First-principles data

Formula	Symmetry	Case	Method	Remark	Result
Sr2Au2Bi	P4/mbm	Pt substituting for Au, 1 in 12	PET-MAD-S 1.6 (machine-learned potential)	-	ΔE_sub -0.10 eV
Rh3Co	P63/mmc	-	DFT (PBEsol)	-	N(E) within ~0.4 eV of EF 1.335 states/eV per atom; spin polarisation near the Fermi level 6.26 %; largest on-site spin moment 1.972 μB
(010)-oriented Cu2La2O5 surface	No. 55	20.8 Å thin film	HSE06 hybrid DFT	-	N(E) within ~0.2 eV of EF 0.197 states/eV per atom
Au4Ag3Al	P4/mmm	(110) surface, 8.4 Å film	HSE06 hybrid DFT	-	N(E) within ~0.2 eV of EF 0.242 states/eV per atom
CaAuCuGe2	I-4m2	neutral Au vacancy, 25-atom cell, from the pure elements	DFT-LDA	doubtful: it includes the strain energy of another functional's geometry	defect formation energy 1.19 eV
TiMo3	Fm-3m	(110) surface, 11.0 Å film	r2SCAN meta-GGA	doubtful	N(E) within ~0.2 eV of EF 0.848 states/eV per atom
ZrMgO3	No. 161	-	SG4	-	volume per atom 11.4 Å³/atom
Ca4GeS5	-	(100) film, about 9 Å thick (on the ordered crystal's own axes), with Pb for the outermost Ca	AM05	-	electron affinity (EA) 2.43 eV